Calculated properties

At the DFT-PBEsol level, YbNi2SiGe in I4mm shows an electronic DOS in a window of about ±0.2 eV centered on the Fermi energy of 1.054 states/eV per atom.
At the DFT-PBE level, AgAlCo2O4 in C2/m, #12 shows an electronic DOS in a window of about ±0.2 eV centered on the Fermi energy of 0.301 states/eV per atom.
According to AM05, Ag in Fm-3m, #225 (remark: doubtful) has an electronic DOS in a window of about ±0.2 eV centered on the Fermi energy of 0.264 states/eV per atom.
At the PBE+rVV10L level, YNi2Si2 in I4/mmm (+1.6% uniaxial strain along [100]) shows an electronic DOS in a window of about ±0.2 eV centered on the Fermi energy of 0.595 states/eV per atom.
At the PBE+D4 level, BiSe in F-43m, #216 shows an electronic DOS in a window of about ±0.2 eV centered on the Fermi energy of 0.694 states/eV per atom and a Fermi velocity averaged over the Fermi surface of 6.555 10⁵ m/s.
According to DFT-r2SCAN, ordered PtGe0.5Si0.5 in P2_1, #4 has an electronic DOS in a window of about ±0.2 eV centered on the Fermi energy of 0.210 states/eV per atom.
At the PW91 level, AlC2InTi6 in P4/mmm, #123 shows an electronic DOS in a window of about ±0.2 eV centered on the Fermi energy of 0.623 states/eV per atom.
At the DFT-PBEsol level, As2CoMnSr in I-4m2, #119 (-0.8% biaxial strain parallel to (001)) (remark: doubtful) shows an electronic DOS in a window of about ±0.2 eV centered on the Fermi energy of 0.774 states/eV per atom, a spin polarisation in the vicinity of the Fermi level of -36.21 %, a largest atomic spin magnetic moment of 1.920 μ_B, a strain energy of 0.570 meV/atom and a mean in-plane normal stress in the tension-positive convention of -0.545 GPa.